Calculated properties

Q: What does r2SCAN give for Sn2Hf4N3 in R-3m, No. 166?
A: The E_f is -1.3 eV atom⁻¹.

Task: estimate the r2SCAN result for a (010)-oriented surface of ZnK4O3 in P-1, No. 2.
Answer: valence band maximum below the vacuum level 2.2 eV